Simulation summary

compound, symmetry, case, method, dilute heat of solution of Os [eV], ΔH_sol(Os) at saturation [eV], misfit volume of Os [Å³]
AlB2-type TaB2, P6/mmm, dilute Os solute, DFT (r2SCAN), 1.87, 1.99, 1.7
orthorhombic Ta5Ru6Rh, No. 71, dilute solid solution of osmium, DFT (r2SCAN), -0.29, -0.05, 0.4